First-principles data

cyclo[C(CH(CH3)2)CHCHC(CH3)(O)CHCH]/Ru(10-11) adsorption system by rev-vdW-DF2 -> d_min(C–Ru), adsorbate C to surface Ru 2.12 angstrom, d_min(O–Ru), adsorbate O to surface Ru 2.08 angstrom, maximum C–C bond distance in the adsorbate 1.54 angstrom, C-O bond length of the adsorbed species 1.48 angstrom